Crystal & Symmetry & Method & Magnetization M [μB/atom] \\
\hline
Na$_2$P$_2$Sr & I4/mmm & HSE06 & 0.0 \\
PdSe$_5$Si$_2$ & Pm & optB86b-vdW & 0.0 \\
B$_4$Cd$_3$MgO$_{10}$ & P1 & r2SCANh & 0.0 \\
AlCo$_3$ & Pm$\bar{3}$m & r2SCAN & 1.1 \\
KNaO$_3$Ti & C2/c & r2SCAN+rVV10 & 0.0 \\
F$_4$GaRb & I4$_1$/a & r2SCAN & 0.0 \\
ordered Rb$_{0.5}$K$_{0.5}$I & R$\bar{3}$m & r2SCAN+rVV10 & 0.0 \\
I$_2$La$_2$Po & P$\bar{3}$m1 & PBE & 0.0 \\
Am$_2$Ba$_3$O$_5$Te & Pmmm & r2SCAN & 0.0 \\
RbK2O(NO2) & I4cm & r2SCAN & 0.0 \\
Na2Au2Ge & Fdd2 & r2SCAN & 0.0 \\
Ag$_3$CsO$_4$Ti & P$\bar{4}$3m & r2SCAN+rVV10 & 0.0 \\
Au$_2$LiRbS$_2$ & Cmme & r2SCAN+rVV10 & 0.0 \\
AgCsTe$_3$Zr & Cmcm & r2SCAN+rVV10 & 0.0 \\
KAlTiO4 & P63 & r2SCAN & 0.0 \\
As$_2$TiV & P$\bar{3}$m1 & PBEsol & 0.0 \\
Nb$_2$Ni$_9$Ti & Pmmn & r2SCAN & 0.0 \\
AuF$_2$Li & P6$_3$/mmc & r2SCAN & 0.0 \\
Ge$_2$Pd$_2$Sr & I4/mmm & PBE & 0.0 \\
BRe$_3$Si$_2$Ti$_3$ & P3 & r2SCAN & 0.0 \\
CsCdI3 & P63/mmc & PBE & 0.0 \\
MnP$_2$Sr & Cmme & r2SCAN & 0.0 \\
h-MgO & P6$_3$/mmc & r2SCAN+rVV10 & 0.0 \\
NiBO3 & R-3 & r2SCAN+rVV10 & 0.2 \\